Computed values

Task: estimate the ωB97M-V//r2SCAN+rVV10 result for the etch step (*Si)3SiCl + HF(g) → (*Si)2SiClF + *SiH (HF breaking the Si-Si back bond) on Cl-terminated Si(111) with one Cl per top-layer Si atom (1.15 nm² cell) (remark: not checked against measurements).
Answer: adsorption energy of the reactant in the initial state, negative when bound -0.14 eV

Task: estimate the LAK on r2SCAN geometries result for an O atom (bonded to 3 In and 1 Zn; 3.54 Å from the defect) at an O vacancy (charge 0; the missing O was bonded to 2 In and 1 Ga; nearest metals Ga at 1.6 Å, In at 1.8 Å, In at 2.4 Å, Ga at 3.3 Å and Zn at 3.4 Å) in a-InGaZnO4 (cooling rate 3 K/ps) (remark: such values missed their lab check; a learned potential made the glass).
Answer: oxygen-17 quadrupolar coupling C_Q -2.44 MHz

Q: What does LAK on r2SCAN geometries give for a Zn atom (bonded to 4 O; 3.20 Å from the defect) at interstitial H (charge -1; as H on metal; nearest metals Zn at 1.6 Å, Zn at 1.8 Å, Zn at 2.8 Å, Zn at 3.2 Å and Ga at 3.3 Å) in gallium zinc oxide (amorphous, 1 Ga per 2 Zn) (remark: such values missed their lab check; a learned potential made the glass; usually not the lowest form at this charge; includes a lasting rearrangement of the glass)?
A: The C_Q(⁶⁷Zn) is -16.9 MHz.

Task: estimate the transition-state theory on rev-vdW-DF2//r2SCAN+rVV10 (no better than guessing on published processes) result for the initial uptake of bis(cyclopentadienyl)dimethylhafnium after the inhibitor (dimethylamino)trimethylsilane (100 Pa; a full layer wherever it stays) on bare Cu(111) versus amorphous SiO2 with 4.1 OH per nm² (precursor at 10 Pa) (remark: this method missed its lab check on sticking probabilities; first steps on ideal surfaces, not a film's selectivity; one patch of a glass that a learned potential made; the limits are for a further step that takes 1 s or no time; the slab has a lower form; this approach missed its lab check on selectivity; uptake on Cu(111) may be too high; uptake on SiO2 is rough).
Answer: lower limit of log10 of the uptake-rate ratio Cu(111)/SiO2 at 150 °C 20.1, lower limit of log10 of the uptake-rate ratio Cu(111)/SiO2 at 250 °C 16.0, log10(uptake rate on Cu(111) / uptake rate on SiO2) at 150 °C, upper limit 25.8 and log10(uptake rate on Cu(111) / uptake rate on SiO2) at 250 °C, upper limit 20.8

Task: estimate the PBEsol + Boltzmann transport with a constant mean free path result for LuRuB4 [Pbam] (r2SCAN structure, axes c < a < b) (remark: the same calculation in r2SCAN missed its lab check).
Answer: 295 K Hall concentration (unsigned, from the mean Hall coefficient) 0.895 ×10²² cm⁻³ and Hall mobility μH at 295 K per nanometer of mean free path 2.60 cm²/(V s)

Task: estimate the r2SCAN-D4//ωB97X-D3(BJ) result for the homogeneous gas reaction in which Pt(CH3)2(CO)2 and SiH2Cl2 swap ligands to yield Pt(CH3)Cl(CO)2 and SiH2ClCH3 (remark: not checked against measurements).
Answer: ΔH of reaction at 298 K -15.1 kJ/mol

Q: What does PBE0-D3(BJ)//ωB97X-D3(BJ) give for the insertion reaction WCl5 + SiCl2 → W(SiCl3)Cl4 in the gas phase (remark: the same calculation in ωB97M-V missed its lab check on transition metals' reaction enthalpies; strong spin-orbit coupling is left out)?
A: The ΔH of reaction at 298 K is -167.7 kJ/mol.

Q: What does r2SCAN+rVV10 give for cluster of 3 Ru atoms on freestanding single-layer MoS2 with one S vacancy per 16 top-layer S sites (lowest form found, unreacted with the surface) (remark: this method missed its lab check; each separated part has a vacancy of its own)?
A: The cluster binding energy per atom vs. separated adatoms on the surface (positive = bound) is -0.47 eV and the detachment energy of one atom to an isolated adatom is -0.28 eV.

Q: What does transition-state theory with Eckart tunneling on r2SCAN-D4//ωB97X-D3(BJ) give for the homogeneous gas reaction in which Al(CH3)3 and Si2H6 swap ligands to yield AlH(CH3)2 and CH3SiH2SiH3 (remark: not checked against measurements)?
A: The log10 of the bimolecular rate constant in cm³/(molecule·s) at 100 °C (high-pressure limit) is -25.9, the log10 of the bimolecular rate constant in cm³/(molecule·s) at 200 °C (high-pressure limit) is -23.5, the log10 of the bimolecular rate constant in cm³/(molecule·s) at 300 °C (high-pressure limit) is -21.9 and the log10 of the bimolecular rate constant in cm³/(molecule·s) at 400 °C (high-pressure limit) is -20.8.

Q: What does optB88-vdW//rev-vdW-DF2 give for the elementary step Si2H6* + * → SiH3SiH2* + H* on C54-TiSi2(111) with Si termination (remark: the same calculation in rev-vdW-DF2 missed its lab check)?
A: The activation energy (Ea) relative to the adsorbed reactant state is 0.04 eV and the saddle-point energy with respect to the gaseous reactant is -0.48 eV.

Q: What does r2SCAN-D4//ωB97X-D3(BJ) give for the gas-phase dissociative electron attachment e⁻ + n-C3F7OCF=CF2 → n-C3F7 + CF2CFO⁻ (parent molecule: perfluoro(propyl vinyl ether)) (remark: not checked against measurements)?
A: The thermochemical onset at 0 K is -0.15 eV.

Q: What does r2SCAN+rVV10 with spin–orbit coupling give for 1T-HfSe2 (monolayer, free-standing), defect: H adatom (remark: depends on the cell's size; the same atoms are lower as another defect; one charge is never the lowest in HSE06 (negative U); such values missed their lab check)?
A: The (0/-1) CTL above the VBM is 0.68 eV, the (0/-1) CTL below the CBM is 0.10 eV and the ε(0/-1) vs. vacuum is -5.04 eV.

Task: estimate the rev-vdW-DF2 with spin-orbit coupling result for a stack of α-In2Se3-type Ga2Se3 (fourfold side down), α-In2Se3-type Ga2Se3 (fourfold side up) and α-In2Se3-type Ga2Se3 (fourfold side down) (bottom to top) in AbBcA BaCcB CaAbC stacking (sites lettered from the bottom, anions in capitals) (remark: not checked against measurements).
Answer: share of the CBM partial charge density in layer 2 from the bottom 43 % and share of the CBM partial charge density in layer 3 from the bottom 36 %

Q: What does rev-vdW-DF2 give for an ordered monolayer of the amine C10H6F17N (R-NH2 → RNH2*, R = 1H,1H,2H,2H-perfluorodecyl) on bare (111)-oriented Cu2O surface (2.15 molecules per nm², 2 per cell) (remark: this kind of calculation missed its lab check; such tilts were far too large; a non-stoichiometric surface may be more stable; includes a rearrangement of the surface)?
A: The mean tilt angle θ of the tails relative to the surface normal is 60.5 °.

Task: estimate the harmonic transition-state theory on rev-vdW-DF2 result for the reaction Ti(CH3)(Cp)* → Ti(CH3)* + (Cp)* on Al-terminated Al3Ti(110) (remark: this method missed its lab check on barriers; the saddle has no imaginary mode on a rigid slab; a much lower path may exist; DFT didn't follow the whole path).
Answer: log10 of the forward rate constant in s⁻¹ at 200 °C -4.2, log10 of the forward rate constant in s⁻¹ at 300 °C -0.9, log10 of the forward rate constant in s⁻¹ at 400 °C 1.5 and log10 of the reverse rate coefficient in s⁻¹ per surface site at 300 °C, for unit coverages of the reacting species 9.3

Q: What does HSE06 give for Au on Si's site in β-Si3N4 [P63/m] (charge +1, spin 1, about C1 symmetry, nucleus: Si with 4 N at 1.69 to 1.77 Å, 3.3 Å from the atom with the most spin) (remark: the isotropic part lacks core polarization)?
A: The ²⁹Si A-tensor principal component of least magnitude is 9.71 MHz, the ²⁹Si A-tensor principal component of second-largest magnitude is 12.0 MHz and the largest-magnitude principal component of A(²⁹Si) is 12.3 MHz.

Task: estimate the r²SCAN result for a N-on-Al antisite (N_Al) in wurtzite AlN [P63mc] (charge 0, Cs symmetry, atom: the defect's N, with 3 N as neighbours).
Answer: highest single-atom vibrational wavenumber with all other atoms frozen 612 cm-1, single-atom vibrational frequency along the axis of intermediate stiffness with all other atoms frozen 579 cm-1 and Einstein-oscillator wavenumber ν̃_E for one atom vibrating along its axis of smallest force constant in an otherwise rigid lattice 555 cm-1

Task: estimate the transition-state theory on rev-vdW-DF2//r2SCAN+rVV10 result for the reaction Ru(EtCp)2 → C14H17Ru* + H* (by C-H scission; Ru(EtCp)2 = bis(ethylcyclopentadienyl)ruthenium) at a full inhibitor layer of 3-hexyne (bound by hexyne → C6H9* + ½ H2; 3.3 per nm²), less one molecule per cell, on clean (110) facet of Mo (1.54 nm² cell, gas at 10 Pa) (remark: not checked against measurements; assumes that the H is carried off; with estimated vibrations).
Answer: common logarithm of the net per-site reaction rate in s⁻¹ at 150 °C, competition from other reactions ignored 0.1, common logarithm of the net per-site reaction rate in s⁻¹ at 250 °C, competition from other reactions ignored -0.2 and common logarithm of the net per-site reaction rate in s⁻¹ at 350 °C, competition from other reactions ignored -0.4

Task: estimate the scalar-relativistic CCSD(T) result for the isolated neutral He–Li diatomic system (lowest electronic state found, head-on collision, by centre-of-mass energy) (remark: not checked against measurements).
Answer: r_min at 1000 eV 0.0641 Å

Task: estimate the transition-state theory on r2SCAN+rVV10 result for the reaction Zr-O + NH3 → Zr-NH2 + H-O of one molecule with one Zr-O bond in amorphous ZrO2 (at one 2.03 Å bond picked for a low transition state, with the attacked Zr bonded to 7 O, and the leaving O to 3 Zr at angles of 106° and 110° to the bond) (remark: not checked against measurements; a learned potential made the glass; other bonds change too; includes the molecule's move from another atom, where it may react more easily; the attacked bond doesn't fully break; no tunnelling or back reaction).
Answer: base-10 logarithm of the ZPE-inclusive rate prefactor in s⁻¹ at 25 °C 15.2, base-10 logarithm of the ZPE-inclusive rate prefactor in s⁻¹ at 400 °C 14.0 and base-10 logarithm of the ZPE-inclusive rate prefactor in s⁻¹ at 900 °C 13.6

Q: What does PBEsol (partly with r2SCAN force constants) + T-matrix and Boltzmann transport give for a Sn-for-Ge substitution (Sn_Ge) in zinc-blende GeSi (ordered model, neutral, 1e20 defects/cm³) (remark: the same calculation in r2SCAN missed its lab check; the real, disordered material conducts heat much less well)?
A: The kL (T = 200 K) is 94.0 W/(m K), the kL (T = 400 K) is 50.0 W/(m K) and the kL (T = 600 K) is 34.7 W/(m K).

Q: What does PBE0-D3(BJ)//ωB97X-D3(BJ) give for the gas-phase dissociative ionization e⁻ + TiCp(NMe2) → TiCp⁺ + NMe2 + 2 e⁻ (remark: not checked against measurements)?
A: The thermochemical onset at 0 K is 9.07 eV.

Q: What does RPBE at r2SCAN's lattice give for a P–C defect pair (P_C–C_i) in 4H-SiC [P63mc] (4H polytype, charge -1, C1 symmetry, local vibrational mode: the highest of 2, an asymmetric C-C-Si stretch)?
A: The ω_harm is 1328 cm-1.

Task: estimate the r2SCAN+rVV10 result for t-Hf0.5Zr0.5O2:Gd (P42/nmc) with 18.8% Gd on the cation sublattice and 4.69% charge-compensating V_O on the O sublattice (stress-free, one quasi-random Hf13Zr13Gd6O61 cell) (remark: the tetragonal cell is distorted, and is tetragonal only on average; nearer to cubic than to tetragonal).
Answer: effective coordination number of O 3.5 and average first-shell bond length of O 2.171 Å

Task: estimate the LDA result for vacancy-compensated Gd-doped Pca2₁ Hf0.5Zr0.5O2, Gd on 6.25% of cation sites and vacancies on 1.56% of O sites ((111) film at -3% biaxial strain, one quasi-random Hf15Zr15Gd2O63 cell, uniform polarization reversal with oxygen crossing the cation planes, through Pbcm) (remark: the same calculation in r2SCAN+rVV10 missed its lab check; real films switch at far lower fields).
Answer: Ec,int from the path's maximum slope, forward direction 13.3 MV/cm and backward intrinsic coercive field (maximum-slope estimate from the switching path) 13.5 MV/cm

Q: What does detailed balance with unit sticking on rev-vdW-DF2 give for Ni(iPr-amd)2 adsorbed on Ni-terminated δ-Ni2Si(100) (axes b < a < c) (iPr-amd: N,N'-diisopropylacetamidinate) (remark: this method missed its lab check on binding energies)?
A: The desorption rate constant at 200 °C, log10(k/s⁻¹) is -11.6, the desorption rate constant at 300 °C, log10(k/s⁻¹) is -5.8 and the desorption rate constant at 400 °C, log10(k/s⁻¹) is -1.7.

Task: estimate the r2SCAN+rVV10 result for HfBr4 bound to hydroxylated monoclinic HfO2(-111), areal OH densities: terminal 2.3/nm², bridging 2.3/nm² (coverage 0.76 per nm², intact) (remark: at best metastable, as a reacted form is lower in r2SCAN+rVV10; a bond of the surface opens).
Answer: shortest Br-Hf bond length between adsorbate and surface 2.74 Å, shortest Hf-O bond length between adsorbate and surface 1.97 Å and maximum change in Br–Hf bond length upon adsorption 0.390 Å

Task: estimate the r2SCAN+rVV10 result for wurtzite AlN with Sc on 8.33% of the cation sites ((0001) film at -1% biaxial strain, one quasi-random Al44Sc4N48 cell, lowest unconstrained path found for polarization reversal in 48 formula units).
Answer: V‡ per cation site 21.41 Å^3, (c/a)_TS 1.643 and calculated electronic band gap (at the transition state) 4.3 eV

Q: What does PBE0-D3(BJ)//ωB97X-D3(BJ) give for the gas-phase ligand exchange Rh(acac)3 + BH3 → RhH(acac)2 + BH2OC(CH3)(CHC(CH3)(O)) (acac: acetylacetonate) (remark: not checked against measurements)?
A: The ΔH of reaction at 298 K is -123.3 kJ/mol.

Q: What does ωB97M-V/SMD//B3LYP-D4 give for the intermediate in the aqueous cleavage of the Si-O bond of Si(OH)2-O in the ring Si(OH)2O(Si(OH)2O)3 (a cluster model of SiO2) by H3PO4 (3 further explicit waters, etchant at 1 mol/L, associative path; at this point: adduct)?
A: The Wiberg index of the scissile Si–O bond to the leaving group is 0.63, the net atomic charge of the silicon centre from intrinsic atomic orbitals is 1.87 e and the IAO charge on the leaving O is -1.02 e.

Task: estimate the HSE06 (partly with r2SCAN force constants) + T-matrix and Boltzmann transport result for an Ag-for-In substitution (Ag_In) in ZB InP (charge -2, no free-carrier scattering, 1e20 defects/cm³, 300 K, relaxation-time approximation) (remark: the same calculation in r2SCAN missed its lab check on dopants that give free carriers; the defect's scattering is probably a little low; the change in the bonds probably reaches beyond the atoms calculated).
Answer: vibrational frequency below which modes carry 50% of the phonon heat flux 1.2 THz and phonon mean free path at 50% cumulative thermal conductivity 500 nm

Task: estimate the binary-encounter-Bethe (BEB) theory on Hartree-Fock orbitals with an ωB97M-V threshold result for gaseous Cr(OH)2 (name: dihydroxochromium) (remark: not checked against measurements; Hartree-Fock's electronic state may differ from DFT's).
Answer: total electron-impact ionization cross section at 70 eV 6.84 Å², total electron-impact ionization cross section at 100 eV 7.05 Å², total electron-impact ionization cross section at 200 eV 6.19 Å², total electron-impact ionization cross section at 500 eV 3.97 Å² and total electron-impact ionization cross section at 1000 eV 2.50 Å²